clean Ru(0001), reaction hexyne → C6H9* + H* (by C-H scission; hexyne = 3-hexyne), 1.01 nm² supercell by r²SCAN+rVV10 (remark: not checked against measurements) → reaction energy with the products still adsorbed and the surface annealed, referenced to the separated reactants -3.83 eV
Ti–O bond breaking mediated by two HF in the TiO₂ model compound Ti(OH)₃-OTi(OH)₃ in water, 3 extra explicit H2O, [preassociated etchant] = 1 M, via initial coordination of the entering group to the metal by ωB97M-V/SMD//B3LYP-D4 (remark: this method missed its lab check; the change with temperature is unreliable; the metal has fewer neighbors than in many solids, so may react far more easily than its film; the metal may hold too few waters; ωB97M-V's barriers on metals are below measured ones; forms with a further bridge, which can be much lower, were left out) → activation free energy at 80 °C (largest rise from the reactants or any earlier minimum) 37.7 kJ/mol, log10 of the Eyring rate constant per bond (s⁻¹) at 80 °C and 1 M preassociated etchant 7.3
AlNi [Pm3̄m], [001]-oriented step edge on the (110) face, unreconstructed single-layer step, vicinal (210) surface, terrace width 6.1 Å, second most stable edge termination in PBEsol at mid-range chemical potentials, lowest-coordinated atom Ni (CN 8), deficit of 0.5 Al atoms per period relative to bulk and terraces by PBEsol → step relaxation energy per period (unrelaxed minus relaxed) 31 meV, total coordination deficit per step period relative to the terraces (r_cut = 2.98 Å) 2, repeat distance along the step 2.86 Å, step height h 2.02 Å
surface reaction CH₃CH* → CH₂CH* + H* on the Si-terminated MnP-type RhSi(011) surface (axes b < a < c) by rev-vdW-DF2 (remark: not checked against measurements) → reaction energy for separately adsorbed reactants and products 0.25 eV